Calculated properties

Crystal	Symmetry	Case	Method	Remark	Result
Rb<sub>4</sub>CdAs<sub>2</sub>	R-3m, No. 166	lattice parameters set to K<sub>4</sub>CdAs<sub>2</sub> values	DFT (PBEsol)	-	hole mass (harmonic mean over directions) 1.469 m_e; shear modulus (Hill average) 7.48 GPa; Young's modulus (Hill average) 20.17 GPa; elastic constant C11 34.63 GPa; elastic constant C12 17.02 GPa
Pr<sub>2</sub>O<sub>2</sub>S	P-3m1, No. 164	-	DFT-LDA	-	net magnetic moment 0.80 μB/atom
Fe<sub>2</sub>Ni<sub>3</sub>Ge	P-3m1, No. 164	-	SevenNet-l3i5 (machine-learned potential)	-	lowest optical phonon at the zone centre (negative if imaginary) 52.51 cm⁻¹
VAu<sub>2</sub>	Immm, No. 71	-	DFT-LDA	not the ground state	calculated band gap 0.00 eV
TaNbW<sub>2</sub>	Fm-3m, No. 225	-	HSE06 hybrid DFT	-	volume 16.6 Å³/atom
SnGe3O8	C2/m	-	HSE06@PBE	-	calculated smallest direct gap 3.141 eV
In<sub>8</sub>P<sub>3</sub>Sb<sub>5</sub>	Cm, No. 8	ordered, space group Cm, 46% unlike pairs	DFT (PBEsol)	-	volume 31.0 Å³/atom
Ni<sub>4</sub>AuSn<sub>5</sub>	P4/mmm, No. 123	-	MACE-MPA-0 (machine-learned potential)	-	volume 17.7 Å³/atom